Calculated properties

substitutional B on the Si site at the 4H-SiC(0001)/SiO₂ interface, 1.74 x 10^14 cm^-2 | HSE06 (remark: energies inside the insulator are largely the cost of charging the slab; an idealized interface; this method failed its lab check) | energy relative to the main interface site (in place of Si, in the interior of 4H-SiC): 0.53 eV | energy relative to the main interface site (in place of Si, in the first atomic layer of 4H-SiC): 0.00 eV
AlP₀.₄₃₇₅As₀.₅₆₂₅/AlP₀.₈₁₂₅As₀.₁₈₇₅ heterojunction, strained to Al₀.₁₂₅Ga₀.₈₇₅P (001) | HSE06 with spin–orbit coupling | electron barrier from the first layer into the second: -0.058 eV | hole barrier from the first layer into the second: 0.282 eV | calculated first layer's gap: 1.813 eV | calculated second layer's gap: 2.037 eV
ZnO(0001)–Al interface | r2SCAN with HSE06 band edges (remark: this method failed its lab check) | electron barrier: -0.17 eV | hole barrier: 2.67 eV [measured: Al on ZnO: Schottky barrier for electrons = 0 eV (single crystal, nonpolar face, vacuum-cleaved)]
crystalline Nb₃Cr/a-ZrO₂ | r2SCAN with HSE06 band edges (remark: a learned potential made the glass; doubtful) | hole barrier: 4.075 eV
Pm3̄m Fe₄N(110)/Pnma YScO₃(100) interface | r2SCAN+rVV10 | shortest distance across: 1.91 Å | interface dipole: 0.22 eV
crystalline MoAlN₂/a-HfO₂ | r2SCAN with HSE06 band edges (remark: a learned potential made the glass; doubtful) | hole barrier: 4.357 eV
Cd(0001) on LaB6(111) (calcium hexaboride structure) | r2SCAN+rVV10 | work of separation: 1.02 J/m² | work of adhesion (at most twice the metal's surface energy): 0.92 J/m² | contact angle: 0 degrees | spacing: 2.65 Å
F4̄3m InP(110)/F4̄3m GaSb(110) heterostructure | r2SCAN+rVV10 (remark: this method missed its lab check) | conduction offset (film less substrate): -0.25 eV
(010)-oriented TiGe₂ contact on (001)-oriented germanium, with aluminum substituted for germanium at the interface, 1.24 x 10^14 cm^-2 | r2SCAN (remark: the Fermi level reaches a band edge; an idealized interface; this method failed its lab check) | electron barrier: 0.40 eV | hole barrier: -0.05 eV
AlGaN₂(0001)–CoSi₂ interface | r2SCAN | interface energy: 1.51 J/m²
(101)-oriented NiGe contact on (111)-oriented germanium, with arsenic substituted for germanium at the interface, 1.79 x 10^14 cm^-2 | HSE06 (remark: a lone dopant may differ; an idealized interface; the same calculation in r2SCAN failed its lab check) | electron barrier: 0.50 eV | hole barrier: 0.25 eV
CuZn(110) on PbF2(111) (fluorite structure) | r2SCAN+rVV10 with HSE06 band edges | electron barrier: 2.19 eV
R-3m SrSn2As2(0001) on P63/m Si3N4(10-10) | r2SCAN+rVV10 (remark: this method failed a lab check: work of separation) | work of separation: 1.32 J/m²
P63/mmc MoTe2(0001) on P-3m1 Hf2N2S(0001) | r2SCAN+rVV10 with HSE06 band edges | valence offset (film less substrate): -0.07 eV | conduction offset (film less substrate): -0.61 eV
F4̄3m ZnS(110)/R3̄m NaYS₂(101̄4) interface | r2SCAN+rVV10 | work of separation: 0.74 J/m² | shortest distance across: 2.44 Å | interface dipole: 1.50 eV
Pm-3m MgAu(100) on Ia-3d Y3Al5O12(100) | r2SCAN+rVV10 | shortest distance across: 1.86 Å | interface dipole: 1.07 eV
Im3̄m Nb(110)/I4/mcm CuAl₂(110) interface | r2SCAN+rVV10 | work of separation: 3.57 J/m² | shortest distance across: 2.67 Å | contact potential: 0.25 eV
F4̄3m GaP(110)/F4̄3m AlP(110) interface | r2SCAN+rVV10 | work of separation: 2.21 J/m² | shortest distance across: 2.36 Å | interface dipole: 0.14 eV
Fm3̄m KI(100)/Pnna GeAsSe(001) interface | r2SCAN+rVV10 | work of separation: 0.21 J/m² | shortest distance across: 3.77 Å | interface dipole: -0.13 eV
Cmc2₁ Ca₃Ti₂O₇(110)/P1̄ HfZrO₄(001) [baddeleyite (001)] heterostructure | r2SCAN+rVV10 with HSE06 band edges | valence offset (film less substrate): -0.21 eV | conduction offset (film less substrate): -1.54 eV
Fm3̄m LaMg₃(100)/P4/mmm TiAl(001) interface | r2SCAN+rVV10 | work of separation: 2.30 J/m² | shortest distance across: 2.83 Å | contact potential: -1.29 eV
Nb3Au2 on Ge(001) | r2SCAN with HSE06 band edges (remark: this method failed its lab check) | electron barrier: 0.52 eV | hole barrier: 0.13 eV
Sn impurity in Au | r2SCAN | slope of the stacking-fault energy: -4.846 mJ/m² per at.% | stacking-fault energy of the pure metal: 32.428 mJ/m² | volume added per dissolved atom: 5.087 Å³
GaN/In0.125Al0.25Ga0.625N on GaN(0001) | HSE06 with spin–orbit coupling (remark: this method failed a lab check: barrier for holes) | hole barrier from the first layer into the second: 0.062 eV